Simulation summary

* hydroxylated ZnO(10-10) surface of wurtzite with 3.0 terminal OH, 3.0 bridging OH and 3.0 H2O molecules per nm², C atom (in C5H7O2; bonded to 3 H and C; one of 2 alike) of reacted acetylacetone (enol) (split into C5H7O2 (on Zn) and H (on O)), surface coverage 0.75 nm⁻²: PBEsol ΔSCF on r²SCAN+rVV10 geometries (remark: other products may be lower) core-level C 1s binding energy (from the vacuum level of the adsorbate-free surface, calibrated to one measured line) 289.87 eV
* bare W(110), C atom (bonded to 3 H and C; one of 2 alike) of intact adsorbed AlMe2(OiPr), coverage 0.88 per nm²: RPBE ΔSCF on r²SCAN+rVV10 geometries (remark: its lab check passed, but had no case like this; at best metastable, as a reacted form is lower) core-level C 1s binding energy (from the Fermi level, calibrated to one measured line) 284.81 eV
* hydroxylated h-La2O3(0001) with 10.0 OH nm⁻², C atom (in C6H18N3Zr; bonded to 3 H and N; one of 6 alike) of the adsorbed product of the step O-H* + Zr(NMe2)4 → O-Zr(NMe2)3* + HNMe2, surface coverage 0.83 nm⁻²: PBEsol ΔSCF on r²SCAN+rVV10 geometries (remark: its lab check passed, but had no case like this; one of several forms of this termination; the surface is metastable, as it has a lower form; the product may have lower forms; a little less sure, as it converged slowly) core-level C 1s binding energy (from the vacuum level of the adsorbate-free surface, calibrated to one measured line) 288.90 eV
* clean (001) face of HfO2 in the monoclinic phase, C atom (in C5HF6O2; bonded to O and 2 C, and to O of the surface) of reacted hexafluoroacetylacetone (enol) (split into C5HF6O2 (on Hf and O) and H (on O)), surface coverage 0.95 nm⁻²: r²SCAN ΔSCF on r²SCAN+rVV10 geometries (remark: its lab check passed, but had no case like this; the surface is metastable, as it has a lower form; other products may be lower) core-level C 1s binding energy (from the vacuum level of the adsorbate-free surface, calibrated to one measured line) 293.91 eV
* clean (001) face of ZrO2 in the monoclinic phase, C atom (in C5H7O2; bonded to 3 H and C; one of 2 alike) of reacted acetylacetone (enol) (split into C5H7O2 (on Zr) and H (on O)), surface coverage 0.93 nm⁻²: PBEsol ΔSCF on r²SCAN+rVV10 geometries (remark: its lab check passed, but had no case like this; the surface is metastable, as it has a lower form; other products may be lower) core-level C 1s binding energy (from the vacuum level of the adsorbate-free surface, calibrated to one measured line) 290.75 eV
* bare amorphous Al2O3, C atom (in C4H12NSi; bonded to 3 H and N; one of 2 alike) of reacted SiMe3(NMe2) (split into C4H12NSi (on Al and O) and CH3 (on Al)), coverage 0.90 per nm²: PBEsol ΔSCF on r²SCAN+rVV10 geometries (remark: its lab check passed, but had no case like this; one small patch, and a learned potential made the glass; other products may be lower) core-level C 1s binding energy (from the vacuum level of the adsorbate-free surface, calibrated to one measured line) 291.64 eV
* hydroxylated α-cristobalite SiO2(101) (single silanols, 4.9 OH/nm²), C atom (bonded to 3 H and Ga; one of 2 alike) of intact adsorbed GaMe2Cl, surface coverage 0.61 nm⁻²: HSE06 ΔSCF on r²SCAN+rVV10 geometries (remark: its lab check passed, but had no case like this) core-level C 1s binding energy (from the vacuum level of the adsorbate-free surface, calibrated to one measured line) 289.34 eV
* clean Si(111)(2×2), adatom–rest-atom model, C atom (in C2H4O2; bonded to 3 H and C) of reacted acetic acid (inserted into a surface Si-Si bond), surface coverage 0.65 nm⁻²: PBEsol ΔSCF on r²SCAN+rVV10 geometries (remark: the real surface's full reconstruction is left out; other products may be lower) core-level C 1s binding energy (from the vacuum level of the adsorbate-free surface, calibrated to one measured line) 289.01 eV